Calculated properties

Compound, Symmetry, System, Functional, Remark, Result
reactant complex of the gas-phase oxidative addition Rh(EtCp)(CO) + H2S → RhH(EtCp)(SH)(CO), -, singlet state, PW6B95-D3(BJ)//ωB97X-D3(BJ), not checked against measurements, ΔH(298 K) relative to separated reactants -121.9 kJ mol⁻¹
PtO(cod)* → PtO* + cod* step on the (111) facet of Pt, -, "cod: 1,5-cyclooctadiene", harmonic transition-state theory on rev-vdW-DF2, this method missed its lab check on barriers; a much lower path may exist; DFT didn't follow the whole path, "decadic logarithm of the forward rate coefficient in s⁻¹ at 200 °C -5.7; decadic logarithm of the forward rate coefficient in s⁻¹ at 300 °C -2.5; decadic logarithm of the forward rate coefficient in s⁻¹ at 400 °C -0.2; log₁₀(k_−1/s⁻¹), reverse step, per site with θ = 1 for each reacting adsorbate, T = 300 °C 2.1"
adsorbate-free AlN(10-10), -, "band of the rock of CH3 bonded to N (the higher in wavenumber of 2 such; 4 modes per cell) at the reacting site after the step Hf(NMe2)4 → Hf(NMe2)3* + NMe2*, cell area 0.9 nm²", r²SCAN+rVV10, the product may have lower forms, ν̃_harm of the band's lowest-wavenumber component 1223 cm^-1; highest harmonic frequency in the band 1275 cm^-1; harmonic vibrational wavenumber for light polarised along the surface normal 1268 cm^-1; harmonic vibrational frequency (E ∥ surface) 1250 cm^-1
Rh(acac)(cod) + H2O2 → Rh(OOH)(cod) + Hacac (gas phase), -, "Hacac: acetylacetone (enol), acac: acetylacetonate, cod: 1,5-cyclooctadiene", collision-limit rate theory on ωB97M-V//ωB97X-D3(BJ), "this method missed its lab check on rates; no saddle was found, and the real rate may be far lower; a second search found a slower path, over a saddle", log10 of the upper-bound bimolecular rate constant in cm³/(molecule·s) at 100 °C (high-pressure limit) -21.9; log10 of the upper-bound bimolecular rate constant in cm³/(molecule·s) at 200 °C (high-pressure limit) -18.9; log10 of the upper-bound bimolecular rate constant in cm³/(molecule·s) at 300 °C (high-pressure limit) -16.9; log10 of the upper-bound bimolecular rate constant in cm³/(molecule·s) at 400 °C (high-pressure limit) -15.5
AlAs, "F-43m, cubic", "substitutional Be on the Al site at the Al core of the undissociated 60° dislocation, Burgers vector 1/2⟨110⟩, line along ⟨110⟩, glide plane (111), core structure: glide set, with a 5/7 ring and a single period, one defect per 16.1 Å of line", DFT (r2SCAN), -, "d_NN(Be), bulk, q = -1 2.31 Å; q_Löwdin(Be), bulk, defect charge -1 1.38 e"
polar Pca2₁ ZrO2 with cation-site Y and anion-site H fractions of 6.25% and 3.12% respectively, -, "no applied stress, one quasirandom Zr30Y2O62H2 supercell, single-domain homogeneous reversal by way of the T phase (P4_2/nmc)", r²SCAN+rVV10, -, volume per cation site at the transition state 34.21 Å^3; calculated energy gap (at the transition state) 4.51 eV
amorphous SiO2 with 4.1 OH per nm², -, "etch step (*O)2Si(OH)2 + H2O(g) → (*O)Si(OH)3 + *OH (H2O breaking the Si-O back bond), at a site where one Si atom starts bonded to O at 1.60, O at 1.63, O at 1.64, O at 1.64 Å, 1.45 nm² cell", rev-vdW-DF2//r²SCAN+rVV10, "not checked against measurements; one patch of a glass that a learned potential made; one site of one small amorphous model; the surface is metastable, as it has a lower form", "reaction energy relative to the separated reactants -0.26 eV; energy of reaction at the most stable site found, referenced to the separated reactants -0.49 eV"
the reaction Rh(CH2CHCH2)(CO)2* + O* → Rh(CO)2* + CH2CH(CH2)O* on Rh(100), -, -, harmonic transition-state theory on rev-vdW-DF2, "this method missed its lab check on barriers; the saddle is only one stage's, and another may be higher; a much lower path may exist; DFT didn't follow the whole path", "log10 of the forward rate constant in site⁻¹ s⁻¹ at 200 °C and unit coverages -0.9; log10 of the forward rate constant in site⁻¹ s⁻¹ at 300 °C and unit coverages 1.5; log10 of the forward rate constant in site⁻¹ s⁻¹ at 400 °C and unit coverages 3.1; log₁₀(k_−1/s⁻¹), reverse step, per site with θ = 1 for each reacting adsorbate, T = 300 °C 4.9"
diamond cubic Si, Fd-3m, "Sn on Si's site next to interstitial C, net spin 0 μB at charge 0 and 1 μB at charge -1", hybrid DFT (HSE06), such values missed their lab check, "spectral width of the emission at T = 0 K (h⁺ capture, initial q = -1) 0.12 eV"
decomposition of CH3C(O)CC(CH3)O* to CH3CCC(CH3)O* + O* on Al/Rh-terminated RhAl(110) preloaded with 5.9 O/nm², -, surface cell area 1.01 nm², harmonic transition-state theory on optB88-vdW//rev-vdW-DF2, the same calculation in rev-vdW-DF2 missed its lab check on clean surfaces' barriers; the surface itself rearranges, "decadic logarithm of the forward rate coefficient in s⁻¹ at 200 °C 5.9; decadic logarithm of the forward rate coefficient in s⁻¹ at 300 °C 7.0; decadic logarithm of the forward rate coefficient in s⁻¹ at 400 °C 7.8; log₁₀(k_−1/s⁻¹), reverse step, per site with θ = 1 for each reacting adsorbate, T = 300 °C 2.6"
CoFe, Pm-3m, "in tension along [111], other stresses relaxed", DFT (PBEsol), past the first instability in PBEsol, shortest interatomic distance d(Co–Fe) at the highest stress for pairs that were neighbours before straining 2.39 Å; maximum Co–Fe bond length at peak stress (bonds as defined in the unstrained crystal) 3.09 Å; shortest interatomic distance d(Co–Co) at the highest stress for pairs that were neighbours before straining 2.99 Å; largest separation of initially neighboring cobalt atoms at the highest stress reached 2.99 Å; shortest interatomic distance d(Fe–Fe) at the highest stress for pairs that were neighbours before straining 2.99 Å; largest separation of initially neighboring iron atoms at the highest stress reached 2.99 Å
zinc-blende ZnSe, "F-43m, cubic", "Cu substitutional on Zn, lowest formation energy configuration for each q", hybrid DFT (HSE06), not checked against measurements, "Ω_rel for q = -1 with E_F at the valence-band maximum -4.5 Å^3; relaxation volume of the defect with charge -1, electron chemical potential at the CBM -16.0 Å^3; linear strain dependence of the formation energy under in-plane biaxial tension on (001), defect charge -1, Fermi level pinned at the valence band edge 15 meV/%; first derivative of the defect formation energy with respect to tensile strain, [110] uniaxial stress, q = -1, Fermi level pinned at the top of the valence band 7 meV/%"
the gas-phase dissociative ionization e⁻ + Mo(CO)3(NH3) → Mo(CO)3⁺ + NH3 + 2 e⁻, -, -, CCSD(T)//ωB97X-D3(BJ), not checked against measurements, thermochemical threshold E_th(0 K) 9.42 eV
H/Ge(100)-(2×1) with H-Ge-Ge-H dimers, -, "etch step (*Ge)2(*GeH)GeF + H2O(g) → (*Ge)2GeF(OH) + *GeH2 (H2O breaking the Ge-Ge dimer bond), 1.28 nm² surface cell", transition-state theory on HSE06-D3(BJ)//r²SCAN+rVV10 with a ωB97M-V cluster correction, r2SCAN+rVV10 missed its lab check on barriers, log10 of the elementary-step rate constant in s⁻¹ from the adsorbed state at T = 25 °C -9.0; log10 of the elementary-step rate constant in s⁻¹ from the adsorbed state at T = 250 °C -0.4; log10 of the elementary-step rate constant in s⁻¹ from the adsorbed state at T = 600 °C 4.2
Ti3SiC2, "P63/mmc, hexagonal", vanadium in an interstitial position, optB86b-vdW on r²SCAN geometries, -, μ(V) 0 μ_B
reaction Al(EtCp)I* → AlI* + (EtCp)* on Al-terminated NiAl(100), -, -, harmonic transition-state theory on rev-vdW-DF2, "this method missed its lab check on barriers; the barrier may be far too high, as the path may not begin at the reactant's lowest pose", "log₁₀(k_−1/s⁻¹), reverse step, per site with θ = 1 for each reacting adsorbate, T = 300 °C 0.7"
amorphous In-Ga-Zn oxide (In:Ga:Zn = 2:3:1), -, "In atom (with a share of the trapped electrons; neighbours O at 2.17, 2.27, 2.27 and 2.40 Å; H at 1.91 Å; nearest metal Ga at 2.82 Å; 1.77 Å from the defect) at an O vacancy holding one H (charge -1; as H on metal; the missing O was bonded to 1 In, 1 Ga and 1 Zn; nearest metals In at 1.8 Å, Zn at 2.1 Å, Ga at 2.3 Å, In at 3.2 Å and In at 3.3 Å)", HSE06 on r²SCAN geometries, "such values missed their lab check, which had only other elements; a learned potential made the glass; it may ionize in a larger cell; metals trap two of the electrons, and in HSE06 such forms are almost never as stable as charge +1; includes a lasting rearrangement of the glass", ¹¹⁵In C_Q 294 MHz; quadrupole asymmetry parameter η 0.34
initially clean Mo(100) surface with N at a coverage of 2.5 × 10¹⁴ cm⁻², -, "recoil ejection of N from the surface, PKA: outermost N with 5 N–Mo bonds to the surface, E_PKA = 7.974 eV, direction: outward normal, cell: 0.79 nm², temperature: 0 K, one trajectory", r²SCAN molecular dynamics, -, kinetic energy of N along the surface normal at t = 5.28 fs 6.64 eV; kinetic energy of N along the surface normal at t = 11.43 fs 4.21 eV; kinetic energy of N along the surface normal at t = 18.12 fs 2.21 eV; kinetic energy of N along the surface normal at t = 30 fs 0.93 eV; kinetic energy of N along the surface normal at t = 46.42 fs 0.52 eV; kinetic energy of N along the surface normal at t = 68.87 fs 0.34 eV
aqueous ligand exchange reaction [Hf(C2H3O2)(OH)5]²⁻ + C2H4O2 → [Hf(C2H3O2)2(OH)4]²⁻ + H2O, -, "ligand, in any protonation state: acetate", ωB97M-V/C-PCM//B3LYP-D4 with no outer waters, "not checked against measurements, and ωB97M-V/SMD's mean absolute error on binding constants is 9.3 log units", log10(K_eq) at T = 25 °C 5.8
atomic Ir adsorbed on Ir(211) precovered with 3.7 O per nm², -, 1.09 nm² cell, rev-vdW-DF2, -, minimum Ir-Ir bond length between adsorbate and surface 2.56 Å
"barium-doped Hf0.25Zr0.75O2, monoclinic P21/c polymorph, 3.12% cation-site substitution, 1.56% of O sites vacant as compensation", -, "fully relaxed Zr24Hf7BaO63 supercell, one special quasi-random structure", DFT (r2SCAN), not checked against measurements, one third of the trace of the optical dielectric tensor 4.77
"the aqueous conversion of [NbO(C2H4NO2)(C2H5NO2)(OH)2] (octahedral, singlet, ligand bound by 1 amine N and 2 carboxyl O, protonated at amine N) to [NbO(C2H4NO2)2(OH)(H2O)] (pentagonal bipyramidal, singlet, ligand bound by 2 amine N and 2 carboxyl O)", -, "balanced by liquid water; ligand, in any protonation state: glycinate", ωB97M-V/SMD//B3LYP-D4 with 12 explicit outer waters and a learned potential's vibrations, not checked against measurements; unsure by about 10 kJ/mol, "standard Gibbs energy change (ΔG°, 25 °C) 13.0 kJ mol⁻¹"
C at a Si site of the [001] Σ5 (210) symmetric tilt grain boundary in C1 (CaF2-type) NiSi2, -, one impurity atom per 1.30 nm², DFT (r2SCAN), not checked against measurements; the cut leaves faces that lie above the crystal's plain ones, "free-surface segregation energy from its most stable form, off the lattice sites beside an empty Si site, in bulk NiSi2 (negative if bound) (solute left where the cleavage finds it) -0.96 eV"
AbC–AbbA-stacked parallel van der Waals heterobilayer of GaSe-type AlS on PtS2, -, "stacking listed bottom to top, anions in uppercase, layers strained to a common in-plane lattice constant", HSE06 on r²SCAN+rVV10 geometries, not checked against measurements, valence band edge vs. the vacuum level above the top surface (at 0.27 of the way along Γ→K) -6.495 eV; projected weight of the highest-energy valence band state on layer 1 from the bottom 51 %; projected weight of the highest-energy valence band state on layer 2 from the bottom 49 %; CBM energy vs. the upper vacuum level (at 0.46 of Γ→M) -4.201 eV; proportion of the conduction-band-edge state localised in layer 1 from the bottom 98 %; proportion of the conduction-band-edge state localised in layer 2 from the bottom 2 %